Simulation summary

When Ni2Si (P63/mmc) is measured, a = 3.805, c = 4.89 Å (θ (Ni2In type)) and the density is 7.91 g/cm³ (θ, hexagonal, high-temperature). According to PBEsol, hexagonal Ni2Si has a lattice constant a of 3.870 Å, a lattice constant c of 4.913 Å, a density of 7.582 g/cm³ and a mean distance to the nearest neighbour of 2.308 Å.
At the r²SCAN level, Ga3As2Sb [Cm] shows a lattice constant a of 13.63 Å, a lattice constant b of 4.123 Å, a lattice constant c of 11.63 Å, a density of 5.391 g/cm³, a mean distance to the nearest neighbour of 2.486 Å and a β of the conventional cell of 115.1 °.
According to PBEsol, rhombohedral RbGeI3 has a lattice constant a of 8.212 Å, a lattice constant c of 10.09 Å and a density of 4.553 g/cm³.
At the PBE+D3(BJ) level, ordered In0.75Ga0.25Se0.75S0.25 [P3m1] (under biaxial strain of +2.25% in the (0001) plane) shows a lattice constant a of 4.013 Å, a lattice constant c of 16.20 Å, a density of 5.020 g/cm³, a mean distance to the nearest neighbour of 2.607 Å, a shortest distance from Ga to its first shell of neighbours of 2.554 Å and a longest distance from Ga to its first shell of neighbours of 2.637 Å.